First-principles data

Ba₂BiRhN₂ in P4/mmm, tetragonal by HSE06 → theoretical band-gap energy 0.00 eV
Sr₂ScNbO₆ in I4/m, tetragonal by HSE06 → theoretical band-gap energy 4.55 eV
Ba₂PbFeO₆ in I4mm, tetragonal by r2SCAN → theoretical band-gap energy 0.18 eV
MgAgAs in F4̄3m, cubic by HSE06 → theoretical band-gap energy 0.14 eV
Zr6FeIn2 in P-62m by r2SCAN → theoretical band-gap energy 0.00 eV
InBF₄ in I4̄2m, tetragonal, start: r²SCAN by GW (G0W0@r2SCAN) → theoretical band-gap energy 7.68 eV
Sn₅Sb₂Te₆Se₂ in P3̄m1, trigonal by HSE06 → theoretical band-gap energy 0.28 eV
Cs₄Au₂O in C2/m, monoclinic by HSE06 → theoretical band-gap energy 1.69 eV
cadmium thiogallate (CdGa₂S₄) by DD-RSH-CAM with spin-orbit coupling → theoretical band-gap energy 3.99 eV; vs measured: band gap 3.44 eV (single crystal, photoelectric measurements)
Na₂CuBe₃P₃ in R3m, rhombohedral by r2SCAN+rVV10 → theoretical band-gap energy 0.91 eV
IrZnGe in P4/nmm, tetragonal by r2SCAN → theoretical band-gap energy 0.00 eV
Ba₄PbBr₁₀ in Immm, orthorhombic by HSE06 → theoretical band-gap energy 4.58 eV
B2O2NH in Cc by HSE06 → theoretical band-gap energy 9.77 eV
Si-V by PBE → theoretical band-gap energy 0.00 eV; vs measured: Si (Fd-3m): band gap 1.11 eV (300 K)
NaLi₃(SO₄)₂ in C2, monoclinic by HSE06 → theoretical band-gap energy 7.65 eV
CsRbKAs₇ in P1, triclinic by r2SCAN → theoretical band-gap energy 1.92 eV
NaTlGa₂Se₄ in I422, tetragonal by HSE06 → theoretical band-gap energy 2.78 eV
Yb₂AlTaO₆ in Fm3̄m, cubic by HSE06 → theoretical band-gap energy 2.35 eV
Eu₂YbAs₂ in R3̄, rhombohedral by r2SCAN → theoretical band-gap energy 0.00 eV
PbGeF₆ in R3̄m, rhombohedral by HSE06 → theoretical band-gap energy 7.17 eV
Rb₂Sr(O₂)₂ in I4̄2d, tetragonal, start: r²SCAN by GW (G0W0@r2SCAN) → theoretical band-gap energy 5.28 eV
ThXeO₄F₄ in F4̄3m, cubic by HSE06 → theoretical band-gap energy 2.98 eV
MgF₂·5H₂O in Pbcn, orthorhombic by DD-r2SCANH → theoretical band-gap energy 11.11 eV
CsAg₃Se₂ in C2/m, monoclinic by HSE06 → theoretical band-gap energy 0.98 eV
GdPd3H in P4mm by r2SCAN → theoretical band-gap energy 0.00 eV
Lu₂MnSi₄ in Amm2, orthorhombic by r2SCAN → theoretical band-gap energy 0.00 eV
LiCuS in P42/mmc by r2SCAN+rVV10 → theoretical band-gap energy 1.29 eV; vs measured: LiCuS (phase not stated): optical gap 2.5 eV (assuming forbidden direct transition, sputtered film, optical transmission and reflection)
Hf₂Pd₂Hg in P4/mbm, tetragonal by r2SCAN → theoretical band-gap energy 0.00 eV
Cs₄Cd₂TeSe₃ in Cm, monoclinic by HSE06 → theoretical band-gap energy 2.88 eV
NbSe₂Cl₂ in C2/m, monoclinic by PBE → theoretical band-gap energy 1.01 eV
Co2TiSi in Fm-3m, no spin by r2SCAN → theoretical band-gap energy 0.00 eV
LuRhBe in P6₃/mmc, hexagonal by r2SCAN → theoretical band-gap energy 0.00 eV